Calculated properties

Os (P63/mmc), free-standing 0.65 nm thick (0001) film, 3 atomic layers, with 7.7 F atoms/nm² adsorbed in an ordered layer on the top face / DFT (r2SCAN) / relaxed interlayer spacing d_1,2 (layers numbered from the top) 2.071 angstrom / relaxed interlayer spacing d_2,3 (layers numbered from the top) 2.086 angstrom